First-principles data

With rev-vdW-DF2, we obtain for the band of the C-C stretch of CH bonded to two C and Hf (mixed with the bend of CH bonded to two C and Hf; the higher in wavenumber of 2 such; 4 modes per cell) at the reacting site after the step O-Hf(C5H5)2Cl* + H2O → O-Hf(C5H5)2(OH)* + HCl (earlier: HfCp2Cl2 binds at O-H and loses Cl as HCl) on hydroxylated α-cristobalite SiO2(101) (single silanols, 4.9 OH/nm²) (1.6 nm² cell) (remark: not checked against measurements; the product may have lower forms) an infrared band strength per cell for out-of-plane polarisation of 0.7 km/mol. With PBEsol, we obtain for the band of the umbrella of SiH3 bonded to Si (one mode per cell) at the reacting site after the step Si2H6(g) → Si2H5* + H* (at two bonded surface atoms (bare Si and bare Ge)) on otherwise hydrogen-terminated Si(110) surface (1.3 nm² cell) (remark: not checked against measurements; the product may have lower forms) an infrared band strength per cell for out-of-plane polarisation of 27 km/mol. With PBEsol, we obtain for the band of the rock of CH3 bonded to C (the 2nd highest in wavenumber of 4 such; 4 modes per cell) at the reacting site after the step N-H* + Mo(NtBu)2(NMe2)2 → N-Mo(NtBu)2(NMe2)* + HNMe2 on β-Si3N4(0001) with 6.0 NH2 and 6.0 NH per nm² (1.5 nm² cell) (remark: not checked against measurements; the product may have lower forms; rough, from few k-points) an integrated IR absorption intensity per cell, summed over both in-plane polarisations of 2.6 km/mol.